When La₃Pd₂Cu₉ (space group Immm) is calculated with r²SCAN, the per-atom electron population of the occupied La(5d) states is 2.5, the centroid of the occupied La 5d PDOS (EF = 0) is -2.67 eV, the per-atom electron population of the occupied La(4f) states is 0.2, the centroid of the occupied La 4f PDOS (EF = 0) is -2.23 eV, the per-atom electron population of the occupied Pd(4d) states is 9.4 and the centroid of the occupied Pd 4d PDOS (EF = 0) is -3.17 eV.
When Cs₂ReCl₅F (space group I4mm) is calculated with r2SCAN+rVV10, the density-of-states mass of conduction electrons is 14 m₀, the Nc at 300 K is 1.3e+21 cm⁻³, the energy of the next same-spin conduction band above the lowest conduction band is 0.10 eV, the hole effective mass is 4.8 m₀, the mdh* is 5.2 m₀ and the effective valence band density of states (300 K) is 3e+20 cm⁻³.
When FrNiCoF₆ (space group Imma) is calculated with r2SCAN+U, the per-atom electron population of the occupied Ni(3d) states is 8.1, the occupied Ni 3d band center relative to the valence band maximum is -1.84 eV, the per-atom electron population of the occupied Co(3d) states is 6.6, the occupied Co 3d band center relative to the valence band maximum is -5.41 eV, the per-atom electron population of the occupied F(2p) states is 5.7 and the occupied F 2p band center relative to the valence band maximum is -3.36 eV.
When PtO₂ (space group R3̄m) is calculated with r2SCAN+rVV10, the Bader volume averaged over Pt sites is 13.2 Å³ and the Bader volume averaged over O sites is 10.8 Å³.